With r²SCAN, we obtain for cubic perovskite BaNbO3 in Pm-3m an electrical resistivity due to phonon scattering at 300 K in the direction of highest conductivity, calculated with r²SCAN of 9.94 uOhm cm, a ratio of the largest to the smallest principal resistivity calculated with r2SCAN of 1.00, a ρph(77 K) from Ziman's resistivity formula of 0.51 uOhm cm, a phonon-limited (1/ρ)(dρ/dT) at T = 300 K from r2SCAN of 0.504 % per K, a τ_Drude (300 K, r2SCAN) of 22.6 fs and a ħω_p (r²SCAN) of 4.67 eV.